Compound, Functional, Remark, n-type barrier height [eV], p-type barrier height [eV]
film of monoclinic Nb₂Se(100) on hexagonal AlN(101̄0), r2SCAN+rVV10 with HSE06 band edges, this method failed a lab check: a barrier's change between two metals on one substrate, 2.94, 2.71